Computed values

According to PBE, KRbAu2 (Fm-3m) (-2.4% biaxial strain in the (001) plane, other dimensions held) (remark: without LO-TO splitting) has an ω_max(Γ) of 102 1/cm. At the PBEsol level, Au₃Bi₂Sn (C2/m, No. 12) shows a crystallographic density Dx of 13.30 g cm⁻³, an average nearest-neighbor distance of 2.856 Å, a lattice parameter along the a axis of 9.229 Å, a unit-cell edge length b of 5.353 Å, a β (conventional cell) of 93.70 degrees and an avg. NN distance at the Bi site (9 neighbors) of 3.141 Å. According to PBEsol, Ga₂AlAs₃ (P3m1, No. 156) (+2.4% biaxial strain parallel to (0001)) has an out-of-plane strain normal to (0001) of -1.181 %. At the PBE+D3(BJ) level, CdCl₂ (R3̄m, No. 166) (-1% biaxial strain parallel to (0001)) shows an energy relative to the unstrained structure of 1.032 meV per atom and a mean biaxial stress (tension positive) of -0.664 GPa.